First-principles data

Compound; Symmetry; Functional; Resistivity at 300 K of a square wire 8 nm wide [μΩ cm]
La3ZnN; Pnma; DFT-PBEsol; 188.3
orthorhombic TiSn2; #70; DFT-PBEsol; 54.7
orthorhombic YZr3N4; #65; DFT-PBEsol; 22.3
A15 V3As; -; DFT-PBEsol; 83.1